Calculations on lead zinc fluoride (PbZnF6) (space group R-3, #148) with r2SCAN yield a density of 5.81 g/cm³, an energy above competing phases of -44 meV/atom and a cohesive energy of 3.49 eV/atom. Calculations on Na2CaHg3Tl3 intermetallic (space group P63/mcm, #193) with r2SCAN yield a density of 9.10 g/cm³, an energy above competing phases of 12 meV/atom, a cohesive energy of 1.59 eV/atom and a states at Fermi level of 0.34 per eV per atom. With r2SCAN+rVV10, we obtain for Ag2IBr (space group P3m1, #156) a magnetic moment of 0.00 μB per atom. With PBE, we obtain for neptunium rhodium arsenide (Np2Rh10As7) (space group I4/mmm, #139) a magnetic moment of 0.00 μB per atom.